DFT results

We ran DD-RSH-CAM on Rh on Al's site in rhombohedral LaAlO3 in R-3c and found that its emission width at 300 K (electron capture at charge +1) is 0.69 eV.
We ran r2SCAN ΔSCF on r2SCAN+rVV10 geometries on an O atom (in C2H6AlO; bonded to H and Al; accepting an H bond from O) of the adsorbed product of the step O-AlEt2* + H2O → O-AlEt(OH)* + C2H6 (earlier: AlEt3 monomer binds at O-H and loses Et as C2H6) on amorphous InGaZnO4 bearing 6.9 OH groups per square nanometer (adsorption density 0.86 nm⁻²) (remark: not checked against measurements; one small patch, and a learned potential made the glass; the surface is metastable, as it has a lower form; the product may have lower forms) and found that its core-level O 1s binding-energy shift (relative to O bonded to 2 H in gaseous H2O) is -4.24 eV, its initial-state part of the O 1s shift (relative to O bonded to 2 H in gaseous H2O) is -1.55 eV and its final-state (screening) part of the O 1s shift (relative to O bonded to 2 H in gaseous H2O) is -2.69 eV.
When the reaction O-AlMeCl* + H2O → O-AlMe(OH)* + HCl (co-reactant's ligand exchange; following O-H* + AlMe2Cl → O-AlMeCl* + CH4; the grafted Al is bonded to one O and one OH of the surface) on (101) surface of α-cristobalite SiO2 with 4.9 Q³ silanols per nm² (slab area 1.63 nm² per cell) is calculated with r2SCAN+rVV10 (remark: not checked against measurements; includes a rearrangement of the surface), the adsorption energy before reaction (negative if bound) is -1.14 eV.
When intact adsorbed C2H4 on bare Al(111) (coverage 0.91 per nm²) is calculated with r2SCAN on r2SCAN+rVV10 geometries, the work function with the adsorbate is 4.11 eV.